Calculations on Ta$_{3}$W$_{3}$N$_{4}$ (space group P4mm, no. 99) (under uniaxial strain of +2.25% in the [001] direction, other dimensions fixed) with r2SCAN+rVV10 yield a density of states within about 0.2 eV of the Fermi level of 0.256 states/eV per atom.